{"formula": "TiNi2Cu", "sg": "Pmmn", "case": "r2SCAN structure, axes a < c < b", "xc": "LAK", "ρλ along the a axis at constant λ [×10⁻¹⁶ Ω m²]": 9.09, "(ρ₀λ)_b, constant mean free path [×10⁻¹⁶ Ω m²]": 10.3, "c-axis ρ₀λ figure of merit in the constant-mean-free-path approximation [×10⁻¹⁶ Ω m²]": 22.0, "ρλ product (constant mean free path, from the direction-averaged conductivity) [×10⁻¹⁶ Ω m²]": 11.9}
{"formula": "4H-SiC", "sg": "P6_3mc, #186", "case": "complex of a C vacancy and a Si-on-C antisite defect, 4H polytype, charge +2, on the C site with 4 Si at 1.89 Å, atom: Si with 3 C at 1.81 Å, 2.2 Å from the defect", "xc": "HSE06 ΔSCF on r2SCAN geometries", "remark": "such values missed their lab check; the frozen core may make Si's shifts 10 to 20% too large", "Si 2p BE shift referenced to the same crystallographic site in the pristine host [eV]": 1.48, "Si 2p core-level binding energy shift relative to the average over Si sites in the perfect crystal [eV]": 1.46}
{"formula": "Si dangling bond (backed by three O) with added F near the interface of SiO2 on Si(001) (model 4)", "case": "3.8 Å from interface 1 on the amorphous SiO2 side", "xc": "DFT (r2SCAN)", "remark": "one site in one model; the site was built around H, so may be tight; a lower structure may be missing; not checked against measurements", "ΔE_pass (molecular F2 reference, EF at Si midgap, negative if exothermic) [eV]": -5.74, "reaction energy for passivation by HF with release of 1/2 H2 (EF at Si mid-gap, negative = exothermic) [eV]": -2.92}
{"formula": "wurtzite ZnO", "sg": "P63mc", "case": "Cu on Zn's site next to N on O's site, charge 0, spin 1, about C1 symmetry, nucleus: Cu with 1 N at 1.82 Å and 3 O at 1.98 to 2.02 Å, part of the defect and with the most spin", "xc": "hybrid DFT (HSE06)", "remark": "transition-metal guests' couplings missed their lab check; much of the isotropic part may be the PAW potential's error; the orbital term is left out, and may be large", "⁶³Cu A-tensor eigenvalue with the smallest absolute value [MHz]": 184, "⁶³Cu hyperfine A-tensor eigenvalue with the second-largest absolute value [MHz]": -239, "⁶³Cu hyperfine A-tensor eigenvalue with the largest absolute value [MHz]": -245, "core spin-polarization contribution to A_iso(⁶³Cu) [MHz]": -112}
{"formula": "α-cristobalite SiO2(101) with 4.9 single silanols per nm²", "case": "etch step (*O)3SiH + HCl(g) → (*O)2SiHCl + *OH (HCl breaking the Si-O back bond), 1.63 nm² cell", "xc": "HSE06-D3(BJ)//r2SCAN+rVV10", "remark": "r2SCAN+rVV10 missed its lab check on barriers", "Ea (from the adsorbed state) [eV]": 1.49, "relative TS energy (separated reactants = 0) [eV]": 1.00, "Ea (reverse) [eV]": 0.39}
{"formula": "junction of two Cu3Au-type Al3Sc(111) electrodes separated by a layer of Cl with an areal density of 3.5 atoms nm⁻²", "case": "aligned leads with parallel close-packed rows, layers given bottom to top", "xc": "DFT (PBEsol)", "remark": "the same calculation in r2SCAN missed its lab check; an idealized interface", "minimum work of separation [J m⁻²]": 1.44}
{"formula": "cassiterite (SnO2)", "case": "complex of an O vacancy and an Al atom occupying a Sn lattice site, charge +2, spin 1/2, about Cs symmetry, nucleus: O with 1 Al at 1.91 Å and 2 Sn at 2.12 to 2.13 Å, 2.63 Å from the atom with the most spin, mean of 2 alike", "xc": "PBEsol on HSE06 geometries", "isotropic hyperfine interaction with the oxygen-17 nucleus [MHz]": -5.49, "¹⁷O anisotropic hfi parameter (A∥ − a)/2 [MHz]": -14.0, "¹⁷O NQCC [MHz]": 4.69, "Voronoi spin population of the atom [electrons]": 0.091}
{"formula": "otherwise H-passivated Si(001)-(2×1) surface", "case": "band of the symmetric C-H stretch of CH3 bonded to Ge (one mode per cell) at the reacting site after the step SiH3CH3(g) → SiH3* + CH3* (at the two atoms of one dimer (bare Ge and bare Ge)), 2.4 nm² per periodic cell", "xc": "r2SCAN+rVV10", "remark": "not checked against measurements; this method's intensities are noisy on Si and Ge, and weak ones by twofold or more; the product may have lower forms", "infrared band strength per cell for out-of-plane polarisation [km/mol]": 2.4}
{"formula": "CH3 on the Sc/Si-terminated ScSi(010) surface (c < a < b setting)", "xc": "optB88-vdW//rev-vdW-DF2", "remark": "the same calculation in rev-vdW-DF2 missed its lab check; the program warned about an electronic state", "adsorbate binding energy (negative = attractive) [eV]": -2.34, "formation energy with CH4(g) and H2(g) as reference states [eV]": 0.08}
{"formula": "Te_W defect in a free-standing 2H-WTe2 monolayer", "xc": "hybrid DFT (HSE06)", "remark": "not checked against measurements", "formation energy when neutral (from solid Te and bcc W) [eV]": 3.78, "energy of formation when neutral, tungsten-rich environment [eV]": 3.97, "energy of formation when neutral, tellurium-rich environment [eV]": 3.39}
{"formula": "elementary step PF* → F* + P* on the Si-terminated (011) facet of IrSi (indexed in the cell with b < a < c)", "xc": "harmonic transition-state theory on r2SCAN+rVV10//rev-vdW-DF2", "remark": "the same calculation in rev-vdW-DF2 missed its lab check on barriers", "log10 of the forward rate constant in s⁻¹ at 200 °C": 10.0, "log10 of the forward rate constant in s⁻¹ at 300 °C": 10.5, "log10 of the forward rate constant in s⁻¹ at 400 °C": 10.8, "log10 of the backward rate constant in site⁻¹ s⁻¹ at 300 °C and unit coverages": 0.1}
{"formula": "beta-Si3N4", "case": "P atom occupying a N lattice site, charge +1, spin 1/2, on the N site with 3 Si at a mean 1.73 Å, about C3h symmetry, nucleus: N with 3 Si at 1.73 Å, 5.77 Å from the atom with the most spin, mean of 2 alike", "xc": "PBEsol on HSE06 geometries", "remark": "this charge is never the stable one", "a_iso(¹⁴N) [MHz]": 0.51, "nitrogen-14 anisotropic hyperfine parameter (A∥ − a)/2 [MHz]": 0.46, "¹⁴N quadrupole coupling constant e²qQ/h [MHz]": -2.02, "Voronoi spin population of the atom [electrons]": 0.008}